{"compound": "CHf2", "space_group": "P-3m1, No. 164", "method": "r2SCAN meta-GGA", "interband ε2 at 0.5 eV": 25, "interband ε2 at 0.75 eV": 28, "interband ε2 at 1 eV": 25, "interband ε2 at 1.25 eV": 16, "interband ε2 at 1.5 eV": 9.9, "interband ε2 at 2 eV": 12}
{"compound": "B2Mn2Rh5Zn", "space_group": "P4/mbm, No. 127", "method": "r2SCAN meta-GGA", "single-crystal elastic constant C11 [GPa]": 315, "single-crystal elastic constant C12 [GPa]": 148, "single-crystal elastic constant C13 [GPa]": 139, "single-crystal elastic constant C33 [GPa]": 387, "single-crystal elastic constant C44 [GPa]": 104, "single-crystal elastic constant C66 [GPa]": 94.4}
{"compound": "C28H40O2", "space_group": "P-1", "method": "r2SCAN+rVV10", "formation enthalpy [eV/atom]": -0.14}
{"compound": "FeMgRh14", "space_group": "P4/mmm, No. 123", "method": "r2SCAN meta-GGA", "maximum integrated spin magnetization within an atomic sphere [μB]": 3.41}
{"compound": "LaNiNpO6", "space_group": "P-31c", "method": "r2SCAN+U", "valence-band separation Ev1 − Ev2 within the VBM spin channel [eV]": 0.09}
{"compound": "BiIO3Te", "space_group": "P2_1/c, No. 14", "method": "r2SCAN+rVV10", "E_hull [meV per atom]": 0.0, "cohesive energy Ec [eV/atom]": 3.62, "mass density [g/cm³]": 6.81, "DFT+SOC formation energy [eV/atom]": -1.024}
{"compound": "MnS6TiZr2", "space_group": "R3, No. 146", "method": "r2SCAN meta-GGA", "avg. Bader charge (Mn) [e]": 1.26, "avg. Bader charge (Zr) [e]": 2.14, "avg. Bader charge (Ti) [e]": 1.65, "avg. Bader charge (S) [e]": -1.20}
{"compound": "Ca6O8Pb", "space_group": "Fm-3m, No. 225", "method": "r2SCAN meta-GGA", "electron DOS mass mde [m_0]": 0.44, "electron effective density of states (Nc) at room temperature [cm^-3]": 7.4e+18, "energy difference between the first and second conduction bands [eV]": 2.35, "effective mass (holes) [m_0]": 2.7, "m*_DOS,h [m_0]": 6.3, "effective density of states for holes at room temperature [cm^-3]": 4e+20}
{"compound": "B5Ca3ClH2Na2O18S2", "space_group": "C2/c, No. 15", "method": "r2SCAN meta-GGA", "linear pressure coefficient of Eg [meV/GPa]": 89.9, "theoretical hydrostatic deformation potential of the gap (dE_g/dlnV) [eV]": -5.07, "theoretical derivative of the smallest direct gap with respect to ln V [eV]": -5.03, "modulus of hydrostatic compression [GPa]": 56.4}
{"compound": "La3Pd2Rh", "space_group": "Cmmm, No. 65", "method": "r2SCAN meta-GGA", "Re εr at 633 nm wavelength": 4.3, "ε2 at 633 nm": 20}
{"compound": "BrI5Rb2Th", "space_group": "I4mm, No. 107", "method": "r2SCAN + spin-orbit coupling", "SOC-corrected r2SCAN band gap [eV]": 3.16}
{"compound": "Ga4In3Sr11", "space_group": "Fm-3m, No. 225", "method": "r2SCAN meta-GGA", "total magnetic moment per atom [μ_B/atom]": 0.00}